First-principles data

At the r2SCAN+U shifted to the HSE06 gap level, tetragonal Sr2MnTiO6 (P4/mmm, #123) shows an ordinary-ray index of refraction at a wavelength of 589 nm of 2.48 and a nc(589 nm) of 2.57.

According to r²SCAN, orthorhombic Ti3PdC (Cmcm, #63) has an interband part of Im ε(ω) at a photon energy of 0.5 eV of 67, an interband part of Im ε(ω) at a photon energy of 0.75 eV of 50, an interband part of Im ε(ω) at a photon energy of 1 eV of 46, an interband part of Im ε(ω) at a photon energy of 1.25 eV of 33, an interband part of Im ε(ω) at a photon energy of 1.5 eV of 24 and an interband part of Im ε(ω) at a photon energy of 2 eV of 18.

According to r²SCAN, La8CoNiRh2 (Cmmm) has a volume of 32.4 Å^3/atom.

According to r²SCAN, rhombohedral Np3CmO8 (R-3m, #166) has an electron effective mass for density of states calculations of 4.5 m_0, a conduction-band effective DOS at 300 K of 2.4e+20 per cm³, an energy difference from the first conduction band to the next with the same spin of 0.00 eV, an energy separation to the opposite-spin conduction band minimum of 1.18 eV, a hole effective mass of 7.8 m_0 and a hole density-of-states effective mass of 3.5 m_0.

At the r²SCAN level, tetragonal Ni4IrPd3 (I4/mmm, #139) shows a calculated electronic band gap of 0.00 eV.

At the r²SCAN level, orthorhombic Ti3GeC (Cmcm, #63) shows a volume-specific absorption cross-section σ_abs/V of a small sphere in H₂O (400–700 nm) of 14 μm²/μm³ and a volume-specific absorption cross-section σ_abs/V of a small sphere in H₂O (700–1350 nm) of 6.0 μm²/μm³.

At the r²SCAN level, Ta2Nb2Mn (I4/mmm) shows a mean net atomic charge of Ta from Bader analysis of 0.31 e, a mean net atomic charge of Nb from Bader analysis of 0.04 e and a mean net atomic charge of Mn from Bader analysis of -0.70 e.

At the r²SCAN level, rhombohedral Sc3Fe2Co7 (R-3m, #166) shows a Sc 3d PDOS at EF (states/eV/Sc atom) of 0.41, a Fe 3d PDOS at EF (states/eV/Fe atom) of 0.37 and a Co 3d PDOS at EF (states/eV/Co atom) of 0.59.